Computed values

F-covered Cu(110) at a coverage of 8.4 F atoms/nm², starting from the clean surface (0.72 nm² supercell) was studied in r2SCAN+rVV10 (remark: from a provisional projection), where its avg. ICOHP (Cu–Cu back bonds, intact), before modification, surface Cu binding 1 added F equals -0.89 eV and its avg. ICOHP (Cu–Cu back bonds, intact), after modification, surface Cu bound to 1 added F equals -0.83 eV.